DFT results

compound; symmetry; system; method; remark; result
In4MgSr5; -; (110)-cut slab, about 9 Å thick, with Ga for the outermost In; PBEsol; -; density of states within about 0.2 eV of the Fermi energy 0.920 states/eV per atom
cubic BCa2Rh6; No. 225; (111) surface plane, 4.7 Å film; BEEF-vdW; -; density of states within about 0.2 eV of the Fermi energy 1.246 states/eV per atom
rhombohedral Cd3HgTe7Zn3; No. 160; point defect Al_Zn (site 1 of 3), 1 in 9; MACE-MPA-0 (machine-learned potential); -; energy of substitution 0.58 eV
tetragonal In5Rh2Zn; No. 84; -; r²SCAN+rVV10; -; heat of formation -0.38 eV/atom
trigonal Br6CoMg2; No. 162; free-standing 2D crystal, 2 layers; HSEsol; -; electron affinity 4.21 eV
orthorhombic C3NbTa2; No. 63; (001) surface plane, 4.4 Å film; r²SCAN; -; density of states within about 0.2 eV of the Fermi energy 0.325 states/eV per atom
MgZn2Se3; I-4m2; -; PET-OMat-S (machine-learned potential); without LO-TO splitting; maximum zone-center phonon frequency (no LO-TO splitting) 311 1/cm
orthorhombic Se5V; No. 63; free-standing 2D crystal, 2 layers; LDA; -; electron work function 4.61 eV